| compound | system | functional | result |
|---|---|---|---|
| pair of neutral Sr and La atoms in vacuum | lowest electronic state found | scalar-relativistic r²SCAN | energy of the next electron configuration found above the lowest (0.35 Å apart) 0.09 eV; energy of the next electron configuration found above the lowest (0.5 Å apart) 0.80 eV; energy of the next electron configuration found above the lowest (0.6 Å apart) 0.66 eV; energy of the next electron configuration found above the lowest (0.7 Å apart) 0.61 eV; energy of the next electron configuration found above the lowest (0.8 Å apart) 0.81 eV; energy of the next electron configuration found above the lowest (0.9 Å apart) 0.91 eV |
| pair of neutral Ne and Fe atoms in vacuum | lowest electronic state found | scalar-relativistic r²SCAN | energy of the next electron configuration found above the lowest (1.1 Å apart) 0.30 eV; energy of the next electron configuration found above the lowest (1.2 Å apart) 0.04 eV; energy of the next electron configuration found above the lowest (1.3 Å apart) 0.13 eV; energy of the next electron configuration found above the lowest (1.4 Å apart) 0.44 eV; energy of the next electron configuration found above the lowest (1.5 Å apart) 0.55 eV; energy of the next electron configuration found above the lowest (1.6 Å apart) 0.42 eV |
| an isolated pair of neutral H and Zn atoms | lowest electronic state found | scalar-relativistic r²SCAN | energy of the next electron configuration found above the lowest (0.6 Å apart) 0.97 eV |
| an isolated pair of neutral Xe and Ir atoms | lowest electronic state found | scalar-relativistic r²SCAN | energy of the next electron configuration found above the lowest (0.4 Å apart) 0.62 eV; energy of the next electron configuration found above the lowest (0.5 Å apart) 0.82 eV; energy of the next electron configuration found above the lowest (0.6 Å apart) 0.02 eV; energy of the next electron configuration found above the lowest (0.7 Å apart) 0.20 eV; energy of the next electron configuration found above the lowest (0.8 Å apart) 0.28 eV; energy of the next electron configuration found above the lowest (0.9 Å apart) 0.82 eV |
| pair of neutral P and Xe atoms in vacuum | lowest electronic state found | scalar-relativistic r²SCAN | energy of the next electron configuration found above the lowest (0.7 Å apart) 0.06 eV; energy of the next electron configuration found above the lowest (0.8 Å apart) 0.29 eV; energy of the next electron configuration found above the lowest (0.9 Å apart) 0.58 eV; energy of the next electron configuration found above the lowest (1 Å apart) 0.01 eV; energy of the next electron configuration found above the lowest (2.4 Å apart) 0.51 eV; energy of the next electron configuration found above the lowest (2.6 Å apart) 0.24 eV |
| pair of neutral Ti and Hf atoms in vacuum | lowest electronic state found | scalar-relativistic r²SCAN | energy of the next electron configuration found above the lowest (1.5 Å apart) 0.45 eV; energy of the next electron configuration found above the lowest (1.6 Å apart) 0.28 eV |
| pair of neutral Cl and Se atoms in vacuum | lowest electronic state found | scalar-relativistic r²SCAN | energy of the next electron configuration found above the lowest (0.7 Å apart) 0.59 eV; energy of the next electron configuration found above the lowest (0.8 Å apart) 0.04 eV |
| an isolated pair of neutral Sb and Lu atoms | lowest electronic state found | scalar-relativistic r²SCAN | energy of the next electron configuration found above the lowest (0.9 Å apart) 0.80 eV; energy of the next electron configuration found above the lowest (1 Å apart) 0.73 eV; energy of the next electron configuration found above the lowest (1.1 Å apart) 0.24 eV; energy of the next electron configuration found above the lowest (1.2 Å apart) 0.60 eV; energy of the next electron configuration found above the lowest (1.3 Å apart) 0.67 eV; energy of the next electron configuration found above the lowest (1.4 Å apart) 0.07 eV |